{"compound": "Sc6Co3AsP2", "space_group": "No. 5", "method": "SevenNet-0 (machine-learned potential)", "shear sound speed (polycrystalline) [km s⁻¹]": 2.341, "θ_D^el [K]": 305.7}
{"compound": "Sc8Ag3AuHg2Al2", "space_group": "No. 8", "method": "PET-MAD-S 1.6 (machine-learned potential)", "shear sound speed (polycrystalline) [km s⁻¹]": 2.361, "θ_D^el [K]": 288.1}
{"compound": "Li2In4Bi2Se3S", "space_group": "C2", "method": "DFT (PBEsol)", "shear sound speed (polycrystalline) [km s⁻¹]": 1.540, "θ_D^el [K]": 167.8}
{"compound": "Fe4Co3Pd", "space_group": "No. 139", "method": "DFT (PBEsol)", "shear sound speed (polycrystalline) [km s⁻¹]": 2.888, "θ_D^el [K]": 426.7}
{"compound": "Rb4Na2BiAs", "space_group": "C2/m", "method": "r2SCAN meta-GGA", "shear sound speed (polycrystalline) [km s⁻¹]": 1.516, "θ_D^el [K]": 146.9}
{"compound": "HfZr3Ni4Ge4", "space_group": "No. 6", "method": "PET-OMat-S (machine-learned potential)", "shear sound speed (polycrystalline) [km s⁻¹]": 2.697, "θ_D^el [K]": 359.4}
{"compound": "Zr4NiPtGe2Si2", "space_group": "No. 8", "method": "r2SCAN meta-GGA", "shear sound speed (polycrystalline) [km s⁻¹]": 3.205, "θ_D^el [K]": 414.0}
{"compound": "Zr7TaCo2Ni2", "space_group": "No. 35", "method": "EAM (force field)", "shear sound speed (polycrystalline) [km s⁻¹]": 2.267, "θ_D^el [K]": 291.8}
{"compound": "W2Mo4AlGa", "space_group": "Pmmm", "method": "r2SCAN meta-GGA", "shear sound speed (polycrystalline) [km s⁻¹]": 3.422, "θ_D^el [K]": 458.0}
{"compound": "Sr4Zn2As2BiSb", "space_group": "No. 8", "method": "PET-OMat-S+D3(BJ) (machine-learned potential)", "shear sound speed (polycrystalline) [km s⁻¹]": 2.203, "θ_D^el [K]": 234.5}
{"compound": "FeNi2Pt4", "space_group": "No. 71", "method": "SevenNet-0 (machine-learned potential)", "shear sound speed (polycrystalline) [km s⁻¹]": 1.967, "θ_D^el [K]": 275.2}
{"compound": "Ti2TaNb3Mn6", "space_group": "No. 107", "method": "MACE-MPA-0 (machine-learned potential)", "shear sound speed (polycrystalline) [km s⁻¹]": 3.102, "θ_D^el [K]": 429.3}
{"compound": "Li3Ca2Sc3", "space_group": "No. 38", "method": "DFT-LDA", "shear sound speed (polycrystalline) [km s⁻¹]": 2.606, "θ_D^el [K]": 302.1}
{"compound": "PdPtNi2Si4", "space_group": "No. 6", "method": "r2SCAN meta-GGA", "shear sound speed (polycrystalline) [km s⁻¹]": 3.153, "θ_D^el [K]": 441.1}
{"compound": "Cd5HgS3Se3", "space_group": "No. 8", "method": "Stillinger-Weber (force field)", "shear sound speed (polycrystalline) [km s⁻¹]": 2.394, "θ_D^el [K]": 266.4}
{"compound": "Hf4NbMoC2N4", "space_group": "No. 1", "method": "PET-MAD-S 1.6 (machine-learned potential)", "shear sound speed (polycrystalline) [km s⁻¹]": 3.688, "θ_D^el [K]": 542.1}
{"compound": "MnFe11Pt4Pd2Ni2", "space_group": "I4mm", "method": "PET-OMat-S (machine-learned potential)", "shear sound speed (polycrystalline) [km s⁻¹]": 2.410, "θ_D^el [K]": 341.0}
{"compound": "MnFe2MgN", "space_group": "P4/mmm", "method": "DFT (PBEsol)", "shear sound speed (polycrystalline) [km s⁻¹]": 4.139, "θ_D^el [K]": 623.1}
{"compound": "SrCaSi", "space_group": "P4/nmm", "method": "r2SCAN meta-GGA", "shear sound speed (polycrystalline) [km s⁻¹]": 2.752, "θ_D^el [K]": 288.4}
{"compound": "Zn2CuAl2Te6", "space_group": "No. 1", "method": "PET-OMat-S (machine-learned potential)", "shear sound speed (polycrystalline) [km s⁻¹]": 1.659, "θ_D^el [K]": 177.2}
{"compound": "HfZr3Ta4Nb4", "space_group": "No. 8", "method": "PET-OMat-S (machine-learned potential)", "shear sound speed (polycrystalline) [km s⁻¹]": 1.732, "θ_D^el [K]": 216.1}
{"compound": "BaSrAg2Au2Sn2Se8", "space_group": "No. 3", "method": "PET-OMat-S (machine-learned potential)", "shear sound speed (polycrystalline) [km s⁻¹]": 1.033, "θ_D^el [K]": 112.7}
{"compound": "Rh2NiPtGe2", "space_group": "No. 115", "method": "DFT (PBEsol)", "shear sound speed (polycrystalline) [km s⁻¹]": 2.325, "θ_D^el [K]": 316.3}
{"compound": "NaAg3ZrSe2S2", "space_group": "No. 35", "method": "BLYP", "shear sound speed (polycrystalline) [km s⁻¹]": 1.683, "θ_D^el [K]": 181.7}
{"compound": "Na2LaYTe3S", "space_group": "No. 6", "method": "PET-OMat-S (machine-learned potential)", "shear sound speed (polycrystalline) [km s⁻¹]": 1.801, "θ_D^el [K]": 187.9}
{"compound": "K2MgZrSeS3", "space_group": "No. 6", "method": "DFT (PBEsol)", "shear sound speed (polycrystalline) [km s⁻¹]": 2.924, "θ_D^el [K]": 338.6}
{"compound": "PtCoNi2Ge4", "space_group": "No. 6", "method": "PET-OMat-S (machine-learned potential)", "shear sound speed (polycrystalline) [km s⁻¹]": 2.311, "θ_D^el [K]": 317.5}
{"compound": "Cu3AgSn2S4Se2", "space_group": "P1", "method": "PET-OMAD-S (machine-learned potential)", "shear sound speed (polycrystalline) [km s⁻¹]": 1.947, "θ_D^el [K]": 234.9}
{"compound": "Co2AlGa3", "space_group": "Pn-3m", "method": "PET-OMat-S (machine-learned potential)", "shear sound speed (polycrystalline) [km s⁻¹]": 2.353, "θ_D^el [K]": 318.5}
{"compound": "Sb4Te4Se3S", "space_group": "P1", "method": "DFT (PBEsol)", "shear sound speed (polycrystalline) [km s⁻¹]": 1.369, "θ_D^el [K]": 148.0}
{"compound": "Sc4Ta2BC3", "space_group": "No. 1", "method": "r2SCAN meta-GGA", "shear sound speed (polycrystalline) [km s⁻¹]": 3.940, "θ_D^el [K]": 525.2}
{"compound": "Ru4Co4NiRh3", "space_group": "Fmm2", "method": "MACE-MPA-0 (machine-learned potential)", "shear sound speed (polycrystalline) [km s⁻¹]": 3.436, "θ_D^el [K]": 485.4}